Simulation summary

With DFT (r2SCAN), we obtain for Cu3ScO6 (#65) (uniaxially strained by -1.5% along [010]) a d_max from Cu to its first coordination shell of 2.000 angstrom and a mean transverse strain ε_trans of 0.487 %.

With DFT (r2SCAN), we obtain for Cu8AuPd5 (#38) (at 2.5 GPa) a d_max from Cu to its first coordination shell of 2.843 angstrom and a volume change of -1.401 %.

Calculations on Cu2Ag2Co3 (#8) (at 10 GPa) with DFT (PBEsol) yield a d_max from Cu to its first coordination shell of 3.383 angstrom and a volume change of -5.407 %.

Calculations on CuSrSe2 (#63) with DFT (r2SCAN) yield a d_max from Cu to its first coordination shell of 2.439 angstrom.

Calculations on V2Cu3Ni3 (Pmmm) with DFT (PBEsol) yield a d_max from Cu to its first coordination shell of 2.621 angstrom.

With hybrid DFT (HSE06), we obtain for SnInCuTeSe3 (#1) (uniaxially strained by -2.4% along [010]) a d_max from Cu to its first coordination shell of 2.608 angstrom and a mean transverse strain ε_trans of 0.717 %.

With DFT (r2SCAN), we obtain for Pd3Cu3Au2 (Cmmm) (+2% biaxial strain in the (001) plane) a d_max from Cu to its first coordination shell of 2.818 angstrom and a lattice strain perpendicular to the (001) planes of -2.990 %.

With hybrid DFT (HSE06), we obtain for AlCuSSe (#24) (+3% equibiaxial strain in (010)) a d_max from Cu to its first coordination shell of 2.477 angstrom.

With DFT (r2SCAN), we obtain for ZnBeCu4Ge2Se6Te2 (#6) (+0.8% equibiaxial strain in (001)) a d_max from Cu to its first coordination shell of 2.542 angstrom and a lattice strain perpendicular to the (001) planes of -0.492 %.

Calculations on Cd5Cu (Cmmm) with DFT (r2SCAN) yield a d_max from Cu to its first coordination shell of 3.044 angstrom.

Calculations on epsilon-Cu3Sn (Pmmn) (-2.4% uniaxial strain along [010]) with DFT (r2SCAN) yield a d_max from Cu to its first coordination shell of 2.984 angstrom and a mean transverse strain ε_trans of 0.907 %.

Calculations on SnCu3In2Sb3 (#8) with DFT (r2SCAN) yield a d_max from Cu to its first coordination shell of 3.002 angstrom.

Calculations on Cu3AgRu2 (#38) (uniaxially strained by +3% along [001]) with DFT (r2SCAN) yield a d_max from Cu to its first coordination shell of 3.007 angstrom and a mean transverse strain ε_trans of -0.965 %.

With DFT (r2SCAN), we obtain for Ag4CuNiSn2 (Pm) (+0.5% uniaxial strain along [100]) a d_max from Cu to its first coordination shell of 3.276 angstrom.

With DFT (r2SCAN), we obtain for ZnCu2GeSTe3 (#8) (+2.4% equibiaxial strain in (001)) a d_max from Cu to its first coordination shell of 2.608 angstrom and a lattice strain perpendicular to the (001) planes of -2.788 %.

Calculations on CuCo2Ca2O5 (#38) (+1% equibiaxial strain in (001)) with DFT (r2SCAN) yield a d_max from Cu to its first coordination shell of 1.936 angstrom and a lattice strain perpendicular to the (001) planes of -0.674 %.

With DFT (r2SCAN), we obtain for Ag5Cu (#65) (-3% equibiaxial strain in (001)) a d_max from Cu to its first coordination shell of 2.879 angstrom and a lattice strain perpendicular to the (001) planes of 4.353 %.

With DFT (PBEsol), we obtain for PbCu2S2Te (#44) (at 0.5 GPa) a d_max from Cu to its first coordination shell of 2.217 angstrom and a volume change of -0.792 %.

Calculations on Cu3Pt2Co (#47) (+0.5% equibiaxial strain in (001)) with DFT (PBEsol) yield a d_max from Cu to its first coordination shell of 2.697 angstrom and a lattice strain perpendicular to the (001) planes of -0.424 %.

Calculations on enargite-type copper selenophosphate (-1% equibiaxial strain in (001)) with DFT (r2SCAN) yield a d_max from Cu to its first coordination shell of 2.420 angstrom and a lattice strain perpendicular to the (001) planes of 0.594 %.

Calculations on InCuSrS3 (#63) (uniaxially strained by -1.5% along [001]) with DFT (r2SCAN) yield a d_max from Cu to its first coordination shell of 2.376 angstrom and a mean transverse strain ε_trans of 0.392 %.

With DFT (r2SCAN), we obtain for CuPd5 (#65) (+1.5% equibiaxial strain in (001)) a d_max from Cu to its first coordination shell of 2.749 angstrom and a lattice strain perpendicular to the (001) planes of -2.196 %.

Calculations on Cu2Se3 (#63) with r²SCAN+rVV10 yield a d_max from Cu to its first coordination shell of 2.642 angstrom.

With r²SCAN+D3(BJ), we obtain for C12H12Br4CuN2 (P-1) (at 4 GPa) a d_max from Cu to its first coordination shell of 2.446 angstrom and a volume change of -14.70 %.